Calculations on cubic SrTiO3 (space group Pm-3m) (-3% uniaxial strain along [001], other dimensions held) with LDA yield a strain energy per atom of 13.99 meV per atom and an axial stress under uniaxial loading (tensile positive) of -13.47 GPa.
Calculations on Mg3CdZn2O6 (space group P3m1) (+0.5% uniaxial strain along [11-20]) with SevenNet-l3i5 (machine-learned potential) yield a strain energy per atom of 0.101 meV per atom and an axial stress under uniaxial loading (tensile positive) of 0.504 GPa.
Calculations on AuBr (space group P42/ncm) (-4.5% uniaxial strain along [100]) with r2SCAN+D4 yield a strain energy per atom of 2.811 meV per atom and an axial stress under uniaxial loading (tensile positive) of -0.731 GPa.
Calculations on PtPdNi2Si4 (space group Pm) (-2% biaxial strain in the (100) plane) with GGA-PBE (remark: doubtful) yield a strain energy per atom of 9.339 meV per atom.